Computed values

ωB97M-V//ωB97X-D3(BJ) run on gaseous Pt(NH2)4F2 (remark: spin-contaminated) finished: spin-state energy of the triplet with respect to the singlet = 11.5 kJ mol⁻¹